First-principles data

When TiV4Mo in Cmmm, no. 65 is calculated with PET-OMat-S (machine-learned potential), the modulus of rigidity (Hill average) is 28.09 GPa, the Hill Young's modulus E_H is 79.68 GPa, the highest phonon frequency at q = 0 for the cell used in the calculation is 268.0 cm⁻¹, the enthalpy of mixing ΔH_mix from the Cmmm end members V5Mo and Ti5Mo is 21.30 meV per atom, the isotropic Poisson ratio (VRH) is 0.418 and the longitudinal sound velocity v_l (polycrystalline) is 5.460 km/s.

We ran r2SCAN on HgZn3S4 in Amm2, no. 38 and found that its modulus of rigidity (Hill average) is 27.61 GPa, its Hill Young's modulus E_H is 73.51 GPa, its isotropic Poisson ratio (VRH) is 0.331, its longitudinal sound velocity v_l (polycrystalline) is 4.592 km/s, its transverse sound velocity v_t of the polycrystalline aggregate is 2.308 km/s and its elastic-constant Debye temperature T_D is 279.2 K.

When BaTl2S2 in R-3m, no. 166 is calculated with r2SCAN+rVV10, the modulus of rigidity (Hill average) is 15.69 GPa, the Hill Young's modulus E_H is 39.94 GPa, the second-order elastic constant C11 is 57.36 GPa, the second-order elastic constant C12 is 20.57 GPa, the second-order elastic constant C13 is 22.23 GPa and the second-order elastic constant C33 is 30.73 GPa.

When CuAu-ordered CuInS2 in P-4m2, no. 115 is calculated with PET-OMat-S+D3(BJ) (machine-learned potential), the modulus of rigidity (Hill average) is 24.13 GPa, the Hill Young's modulus E_H is 65.23 GPa, the second-order elastic constant C11 is 118.9 GPa, the second-order elastic constant C12 is 39.92 GPa, the second-order elastic constant C13 is 63.03 GPa and the second-order elastic constant C33 is 89.46 GPa.

We ran PBEsol on In2Ga3P5 in C2, no. 5 and found that its modulus of rigidity (Hill average) is 43.16 GPa, its Hill Young's modulus E_H is 109.1 GPa, its isotropic Poisson ratio (VRH) is 0.263 and its theoretical Vickers hardness (H_v, empirical model) is 6.517 GPa.

We ran PET-OMat-S (machine-learned potential) on Lu3ScC3 in Cc, no. 9 and found that its modulus of rigidity (Hill average) is 37.26 GPa, its Hill Young's modulus E_H is 99.36 GPa, its highest phonon frequency at q = 0 for the cell used in the calculation is 567.5 cm⁻¹, its enthalpy of mixing ΔH_mix from the I-43d end members Sc4C3 and Lu4C3 is 7.873 meV per atom, its isotropic Poisson ratio (VRH) is 0.334 and its longitudinal sound velocity v_l (polycrystalline) is 4.008 km/s.

We ran PET-OMAD-S (machine-learned potential) on SnPb2P2Se6 in P3, no. 143 and found that its modulus of rigidity (Hill average) is 11.47 GPa, its Hill Young's modulus E_H is 31.18 GPa, its highest phonon frequency at q = 0 for the cell used in the calculation is 353.2 cm⁻¹, its enthalpy of mixing ΔH_mix from the P-3 end members Sn3P2Se6 and Pb3P2Se6 is 2.409 meV per atom, its isotropic Poisson ratio (VRH) is 0.359 and its longitudinal sound velocity v_l (polycrystalline) is 2.969 km/s.

We ran HSE06 on Ca4SnGeTe6 in C2/m, no. 12 and found that its modulus of rigidity (Hill average) is 26.02 GPa, its Hill Young's modulus E_H is 64.64 GPa, its isotropic Poisson ratio (VRH) is 0.242, its longitudinal sound velocity v_l (polycrystalline) is 3.956 km/s, its transverse sound velocity v_t of the polycrystalline aggregate is 2.308 km/s and its elastic-constant Debye temperature T_D is 240.9 K.

We ran SevenNet-0 (machine-learned potential) on Cd4HfSn3O12 in P-1, no. 2 and found that its modulus of rigidity (Hill average) is 69.02 GPa, its Hill Young's modulus E_H is 181.8 GPa, its highest phonon frequency at q = 0 for the cell used in the calculation is 694.4 cm⁻¹, its enthalpy of mixing ΔH_mix from the Pnma end members CdSnO3 and CdHfO3 is -3.393 meV per atom, its isotropic Poisson ratio (VRH) is 0.317 and its longitudinal sound velocity v_l (polycrystalline) is 5.781 km/s.

We ran PET-OMAD-S (machine-learned potential) on TiCuB in Cmcm, no. 63 and found that its modulus of rigidity (Hill average) is 124.1 GPa, its Hill Young's modulus E_H is 300.7 GPa, its isotropic Poisson ratio (VRH) is 0.211, its longitudinal sound velocity v_l (polycrystalline) is 7.301 km/s, its transverse sound velocity v_t of the polycrystalline aggregate is 4.418 km/s and its elastic-constant Debye temperature T_D is 661.0 K.

When HgMoNiIr in I4/mmm, no. 139 is calculated with PET-OMat-S (machine-learned potential), the modulus of rigidity (Hill average) is 67.21 GPa, the Hill Young's modulus E_H is 179.9 GPa, the highest phonon frequency at q = 0 for the cell used in the calculation is 221.7 cm⁻¹, the enthalpy of mixing ΔH_mix from the P4/mmm end members HgMoIr2 and HgMoNi2 is -5.559 meV per atom, the isotropic Poisson ratio (VRH) is 0.338 and the longitudinal sound velocity v_l (polycrystalline) is 4.326 km/s.

We ran MACE-MPA-0 (machine-learned potential) on ScCuIn in P-62m and found that its modulus of rigidity (Hill average) is 35.39 GPa, its Hill Young's modulus E_H is 93.47 GPa, its second-order elastic constant C11 is 146.0 GPa, its second-order elastic constant C12 is 46.86 GPa, its second-order elastic constant C13 is 80.64 GPa and its second-order elastic constant C33 is 86.80 GPa.

We ran PET-OMAD-S (machine-learned potential) on Ru4RhPt3 in P4mm, no. 99 and found that its modulus of rigidity (Hill average) is 150.9 GPa, its Hill Young's modulus E_H is 386.3 GPa, its second-order elastic constant C11 is 539.6 GPa, its second-order elastic constant C12 is 145.1 GPa, its second-order elastic constant C13 is 204.1 GPa and its second-order elastic constant C33 is 448.6 GPa.

We ran MACE-MPA-0 (machine-learned potential) on CrCo5 in Cm, no. 8 and found that its modulus of rigidity (Hill average) is 96.67 GPa, its Hill Young's modulus E_H is 251.3 GPa, its isotropic Poisson ratio (VRH) is 0.300, its longitudinal sound velocity v_l (polycrystalline) is 6.163 km/s, its transverse sound velocity v_t of the polycrystalline aggregate is 3.295 km/s and its elastic-constant Debye temperature T_D is 496.1 K.

We ran PET-MAD-S 1.6 (machine-learned potential) on MgPb2SnSe4 in C2/m, no. 12 and found that its modulus of rigidity (Hill average) is 26.13 GPa, its Hill Young's modulus E_H is 66.65 GPa, its isotropic Poisson ratio (VRH) is 0.276, its longitudinal sound velocity v_l (polycrystalline) is 3.532 km/s, its transverse sound velocity v_t of the polycrystalline aggregate is 1.966 km/s and its elastic-constant Debye temperature T_D is 217.8 K.

When Y3ScAl4 in P4/mmm is calculated with PET-OMat-S (machine-learned potential), the modulus of rigidity (Hill average) is 35.30 GPa, the Hill Young's modulus E_H is 90.04 GPa, the second-order elastic constant C11 is 82.00 GPa, the second-order elastic constant C12 is 59.88 GPa, the second-order elastic constant C13 is 58.39 GPa and the second-order elastic constant C33 is 83.41 GPa.

We ran PBEsol on BeHg3Te4 in P-43m, no. 215 and found that its modulus of rigidity (Hill average) is 17.58 GPa, its Hill Young's modulus E_H is 46.74 GPa, its second-order elastic constant C11 is 59.98 GPa, its second-order elastic constant C12 is 38.48 GPa, its second-order elastic constant C44 is 24.45 GPa and its isotropic Poisson ratio (VRH) is 0.329.

When BaNiO2 in P3121, no. 152 is calculated with PET-OMat-S+D3(BJ) (machine-learned potential), the modulus of rigidity (Hill average) is 17.57 GPa, the Hill Young's modulus E_H is 49.27 GPa, the second-order elastic constant C11 is 99.64 GPa, the second-order elastic constant C12 is 85.94 GPa, the second-order elastic constant C13 is 66.15 GPa and the second-order elastic constant C33 is 121.8 GPa.

We ran PET-OMat-S (machine-learned potential) on ZrMn6AlIn5 in P-6m2, no. 187 and found that its modulus of rigidity (Hill average) is 40.69 GPa, its Hill Young's modulus E_H is 102.2 GPa, its second-order elastic constant C11 is 132.9 GPa, its second-order elastic constant C12 is 54.86 GPa, its second-order elastic constant C13 is 20.07 GPa and its second-order elastic constant C33 is 172.9 GPa.

When SrMg2PtIn in I4mm, no. 107 is calculated with PET-OMAD-S (machine-learned potential), the modulus of rigidity (Hill average) is 17.51 GPa, the Hill Young's modulus E_H is 46.80 GPa, the second-order elastic constant C11 is 58.65 GPa, the second-order elastic constant C12 is 36.68 GPa, the second-order elastic constant C13 is 43.54 GPa and the second-order elastic constant C33 is 67.32 GPa.

When Ca2Ta3NbRu6 in I4mm, no. 107 is calculated with SevenNet-l3i5 (machine-learned potential), the modulus of rigidity (Hill average) is 41.96 GPa, the Hill Young's modulus E_H is 114.0 GPa, the highest phonon frequency at q = 0 for the cell used in the calculation is 227.7 cm⁻¹, the enthalpy of mixing ΔH_mix from the P4/mmm end members CaNb2Ru3 and CaTa2Ru3 is -3.201 meV per atom, the isotropic Poisson ratio (VRH) is 0.359 and the longitudinal sound velocity v_l (polycrystalline) is 4.259 km/s.

We ran PET-MAD-S 1.6 (machine-learned potential) on Ba2GeNAs in P21/m, no. 11 and found that its modulus of rigidity (Hill average) is 21.97 GPa, its Hill Young's modulus E_H is 56.45 GPa, its isotropic Poisson ratio (VRH) is 0.284, its longitudinal sound velocity v_l (polycrystalline) is 3.665 km/s, its transverse sound velocity v_t of the polycrystalline aggregate is 2.011 km/s and its elastic-constant Debye temperature T_D is 223.4 K.

We ran PBEsol on KRbLi2Te2 in P4mm, no. 99 and found that its modulus of rigidity (Hill average) is 11.66 GPa, its Hill Young's modulus E_H is 29.30 GPa, its enthalpy of mixing ΔH_mix from the P4/nmm end members RbLiTe and KLiTe is 3.007 meV per atom, its isotropic Poisson ratio (VRH) is 0.257, its longitudinal sound velocity v_l (polycrystalline) is 3.147 km/s and its transverse sound velocity v_t of the polycrystalline aggregate is 1.800 km/s.

We ran PET-OMAD-S (machine-learned potential) on Lu5ScRu4Al2 in I4/mmm and found that its modulus of rigidity (Hill average) is 52.23 GPa, its Hill Young's modulus E_H is 133.9 GPa, its highest phonon frequency at q = 0 for the cell used in the calculation is 245.8 cm⁻¹, its enthalpy of mixing ΔH_mix from the P4/mmm end members Sc3Ru2Al and Lu3Ru2Al is 12.61 meV per atom, its isotropic Poisson ratio (VRH) is 0.282 and its longitudinal sound velocity v_l (polycrystalline) is 4.104 km/s.